First-principles data

Crystal  Symmetry  System  Functional  Remark  Result
CdZr3N  Pmmm, orthorhombic  -  GAM  -  volume per atom 19 Å³/atom
Cd3ZnSe4  P-43m, cubic  at 10 GPa  PBEsol  without LO-TO splitting  highest optical phonon frequency at Γ 258 cm^-1
Li2InGaTe4  I-4, tetragonal  -  LDA  -  me* 0.20 m₀
AlSbO3  R3m  -  HSE06  -  formation energy per atom -2.1 eV per atom
LaZnSi  P63/mmc  -  PBEsol  -  lowest q = 0 optical phonon frequency ν_opt (minus sign if imaginary) 102.4 cm^-1; basal-plane ρe-ph at 300 K 42.68 uOhm cm; 300 K lattice-scattering resistivity along c 74.28 uOhm cm; total EPC strength λ 0.468; electron mean free path (EMFP) at 300 K 3.425 nm
Na2CdSnSe4  I-4  -  r²SCAN  -  low-frequency dielectric constant 8
RbCdClBr2  P2_1/m, monoclinic  -1.5% biaxial strain in the (001) plane  r²SCAN  without LO-TO splitting  highest optical phonon frequency at Γ 253 cm^-1
Al4AsTe3  I4/mmm, tetragonal  -  LDA  -  density of states N(E) averaged over approximately EF ± 0.2 eV 0.306 states/eV per atom; VRH shear modulus G 35.56 GPa; isotropic Young's modulus in the Voigt–Reuss–Hill (VRH) scheme 90.66 GPa; C11 139.4 GPa; C12 30.41 GPa; C13 38.26 GPa
Zr8HfTiGa2  I4/mmm, tetragonal  -  HSE06  -  formation energy per atom -0.1 eV per atom
CuIr2  P-3m1, trigonal  -  r²SCAN  -  calculated electronic band gap 0.0 eV
D022 VAl3  -  -  rVV10  -  volume per atom 15 Å³/atom
InAlNSb  P3m1, trigonal  -  r²SCAN  -  volume per atom 22 Å³/atom
KVBr5Cl  Imm2, orthorhombic  -  HSE06  -  volume per atom 34 Å³/atom
Ba2CdIn  Fm-3m, cubic  -  r²SCAN  -  density 5.430 g/cc; mean nearest-neighbour (NN) spacing 3.680 Å; lattice constant a 8.499 Å; average distance from the Cd site to its 8 nearest neighbors 3.680 Å
Ga3AlN3As  Pm, monoclinic  +2.4% biaxial strain in the (001) plane, other dimensions held  r²SCAN  -  mean nearest-neighbour (NN) spacing 2.036 Å; shortest As–neighbor distance in the first coordination shell 2.305 Å; maximum first-shell bond length around arsenic 2.380 Å
Y2BiSbTe6  Pm, monoclinic  -  WC  -  calculated electronic band gap 0.5 eV
YCuSTe  R-3m, rhombohedral  -  PBEsol  without LO-TO splitting  highest optical phonon frequency at Γ 301 cm^-1
GeC2N2S2  P-1, triclinic  on the lattice of SnC2N2S2  r2SCAN+rVV10  -  mean nearest-neighbour (NN) spacing 1.409 Å; average distance from the Ge site to its 2 nearest neighbors 1.964 Å
Pb5SnTe6  C2/m, monoclinic  +1.5% biaxial strain in the (100) plane  r2SCAN+rVV10  -  calculated lowest direct bandgap 0.652 eV
Na2MoO2Te2  C2/c, monoclinic  -  HISS  without LO-TO splitting  highest optical phonon frequency at Γ 966 cm^-1
CoSi2  P4/mmm, tetragonal  -  PBEsol+DMFT  -  largest persistent d-electron local moment in the paramagnet 0.198 μ_B; max. instantaneous d moment 1.299 μ_B; mass enhancement m*/m 1.322
Y3SnAs4  Pm-3m, cubic  -  r²SCAN  -  density 5.732 g/cc; mean nearest-neighbour (NN) spacing 2.917 Å; lattice constant a 5.833 Å; average distance between Sn and its 6 nearest neighbours 2.917 Å; average distance between Y and its 6 nearest neighbours 2.917 Å
Ga2NAs  R3m, rhombohedral  at 12 GPa  AM05  -  density of states N(E) averaged over approximately EF ± 0.2 eV 0.123 states/eV per atom
CsK2Au3Br6  C2/m, monoclinic  -  DD-RSH-CAM+SOC  -  calculated electronic band gap 6.6 eV